Simulation summary

trigonal Pb5SnS4Se2 (space group P-3m1), (11-20) in-plane biaxial strain of +2.4% by LC-ωPBE → calculated VBM–CBM gap 4.25 eV
monoclinic ordered Ta0.75Nb0.25As (space group C2) by DFT (LDA) → mixing enthalpy with respect to I41md NbAs and I41md TaAs -1.314 meV atom⁻¹
tetragonal K2RbNbO4 (space group I-4) by DFT-HSE06 → calculated VBM–CBM gap 4.99 eV
RbMgN3O6 (space group R3) by SevenNet-0 (machine-learned potential) (remark: without LO-TO splitting) → highest-frequency Γ mode without LO–TO splitting 1388 cm-1
monoclinic CaCuBiTe3 (space group P2_1/m) by SCAN0 → calculated minimum direct band gap 2.256 eV
D03 Cu3Al, under uniaxial strain of +2% in the [001] direction by DFT-r2SCAN → ρ 7.468 g/cm^3, mean nearest-neighbor separation 2.505 Å, shortest Cu–neighbor distance in the first coordination shell 2.505 Å, longest Cu–neighbour distance in the first coordination sphere 2.505 Å, average lateral strain -0.926 %
rhombohedral Ti2Mn2Ru (space group R-3m) by r²SCAN+SOC (remark: doubtful) → average DOS within approximately ±0.2 eV of the Fermi level 0.865 states/eV per atom, maximum local spin moment 3.508 μB, magnitude of the largest atomic orbital magnetic moment 0.030 μB
orthorhombic ReFeB2 (space group Amm2) by optB88-vdW+SOC → magnetic moment per atom 0.38 μ_B/atom